Calculated properties

Task: estimate the r²SCAN+SOC result for the (110) surface plane of Y-Sc-Pt compound YScPt2 (Fm-3m) (t_film = 9.5 Å).
Answer: γ_surf 1.06 J m⁻²

Task: estimate the HSEsol result for the (010) surface plane of Fe5Si (iron silicide) (Cmmm) (t_film = 11.8 Å) (remark: doubtful: it includes the strain energy of another functional's geometry).
Answer: γ_surf 2.87 J m⁻²

Task: estimate the HSE12 result for P1 S4 Sr1 (110) (P-1) (t_film = 10.8 Å) (remark: doubtful: it includes the strain energy of another functional's geometry).
Answer: γ_surf 0.02 J m⁻²

Q: What does r²SCAN give for the (001) surface plane of Hf-Co-Au compound Hf2CoAu (P21/m) (t_film = 12.2 Å)?
A: The γ_surf is 1.73 J m⁻².

Q: What does HSE06 give for the (100) surface plane of HfMoN (hafnium molybdenum nitride) (P4/nmm) (t_film = 9.5 Å) (remark: doubtful: it includes the strain energy of another functional's geometry)?
A: The γ_surf is 3.28 J m⁻².

Task: estimate the BEEF-vdW result for the (010) surface plane of Mg-Au-Zn compound MgAu3Zn4 (C2/m) (t_film = 3.6 Å) (remark: doubtful: it includes the strain energy of another functional's geometry).
Answer: γ_surf 0.88 J m⁻²

Task: estimate the LAK result for Bi1 Ge1 Li1 Te3 (11-20) (P3m1) (t_film = 4.3 Å) (remark: doubtful: it includes the strain energy of another functional's geometry).
Answer: γ_surf 0.11 J m⁻²

Task: estimate the BEEF-vdW result for the (001) surface of ScIrGa2 (P21/m) (9.6 Å film) (remark: doubtful: it includes the strain energy of another functional's geometry).
Answer: γ_surf 1.19 J m⁻²

Task: estimate the r²SCAN+SOC result for Cd2 Pb1 Se1 Te2 (010) (Cm) (t_film = 6.8 Å) (remark: doubtful: it includes the strain energy of another functional's geometry).
Answer: γ_surf 0.24 J m⁻²

Task: estimate the LDA result for the (11-20) surface of Ba2PtAl (R3m) (8.9 Å film) (remark: doubtful: it includes the strain energy of another functional's geometry).
Answer: γ_surf 0.57 J m⁻²

Task: estimate the HSEsol result for the (11-20) surface of SrPtAs (P-6m2) (6.4 Å film) (remark: doubtful: it includes the strain energy of another functional's geometry).
Answer: γ_surf 1.12 J m⁻²

Q: What does PBEsol give for the (100) surface plane of CsRh2As2 (cesium rhodium arsenide) (I4/mmm) (t_film = 8.0 Å)?
A: The γ_surf is 0.96 J m⁻².

Task: estimate the PET-OMat-S (machine-learned potential) result for the (110) surface of Co2Pt2NiAl (P4mm) (3.8 Å film).
Answer: γ_surf 1.91 J m⁻²

Q: What does PBEsol give for the (0001) surface of Pd3Au3Ag (P63/m) (11.7 Å film)?
A: The γ_surf is 1.25 J m⁻².

Q: What does HSE06 give for the (010) surface plane of Ca-Cu-Bi compound CaCuBi (Pnma) (t_film = 9.2 Å) (remark: doubtful: it includes the strain energy of another functional's geometry)?
A: The γ_surf is 0.68 J m⁻².

Q: What does r²SCAN give for the (010) surface plane of SnZnO2 (tin zinc oxide) (Pm) (t_film = 5.1 Å)?
A: The γ_surf is 0.77 J m⁻².

Q: What does PET-MAD-S 1.6 (machine-learned potential) give for the (010) surface plane of Hf3Ti2TaN6 (hafnium titanium tantalum nitride) (C2/m) (t_film = 4.7 Å)?
A: The γ_surf is 2.92 J m⁻².

Task: estimate the HSE06 result for the (001) surface plane of CaInF6 (calcium indium fluoride) (Fm-3m) (t_film = 8.6 Å) (remark: doubtful: it includes the strain energy of another functional's geometry).
Answer: γ_surf 0.26 J m⁻²

Q: What does WC give for the (010) surface plane of Mg-Au-Cu compound Mg2Au3Cu (Cmmm) (t_film = 6.7 Å) (remark: doubtful: it includes the strain energy of another functional's geometry)?
A: The γ_surf is 1.29 J m⁻².

Q: What does r²SCAN give for the (100) surface plane of Ti-Ta compound Ti3Ta (Imm2) (t_film = 5.6 Å)?
A: The γ_surf is 2.18 J m⁻².

Task: estimate the r²SCAN result for the (0001) surface plane of Pd-Cu compound Pd3Cu (P63/mmc) (t_film = 8.9 Å).
Answer: γ_surf 1.47 J m⁻²

Task: estimate the LDA result for the (110) surface plane of Hf-Au-Zn compound HfAu2Zn (Fm-3m) (t_film = 9.2 Å).
Answer: γ_surf 1.97 J m⁻²

Task: estimate the HSE06 result for As1 C2 Hf4 Sb1 (11-20) (P-6m2) (t_film = 5.1 Å) (remark: doubtful: it includes the strain energy of another functional's geometry).
Answer: γ_surf 2.08 J m⁻²

Task: estimate the MEAM (force field) result for the (010) surface plane of Ag-Cu compound Ag5Cu4 (Fmmm) (t_film = 6.1 Å).
Answer: γ_surf 1.05 J m⁻²